DFT results

When Pb3C2Ge [P3m1, No. 156] is calculated with PET-OMAD-S (machine-learned potential), the bulk modulus is 63 GPa.

We ran PET-OMAD-S (machine-learned potential) on NbSi3C4 [P3m1, No. 156] and found that its bulk modulus is 204 GPa.

When 4H-Ag (initial space group P63/mmc) is calculated with EAM (force field), the bulk modulus is 104 GPa. Measurements on Ag (Fm-3m) find a bulk modulus of 100 GPa (approximate value).

When V4CN3 [Pmmm] is calculated with MACE-MPA-0 (machine-learned potential), the bulk modulus is 304 GPa.

We ran MACE-MPA-0 (machine-learned potential) on TiSnO2S2 [Cmmm, No. 65] and found that its bulk modulus is 84 GPa.

We ran PET-MAD-S 1.6 (machine-learned potential) on Ru2Mo2CAs3 [P3m1, No. 156] and found that its bulk modulus is 167 GPa.

We ran PET-MAD-S 1.6 (machine-learned potential) on Zn4Sc [I4/mmm, No. 139] and found that its bulk modulus is 79 GPa.

When PbSi7C8 [P3m1, No. 156] is calculated with MACE-MPA-0 (machine-learned potential), the bulk modulus is 213 GPa.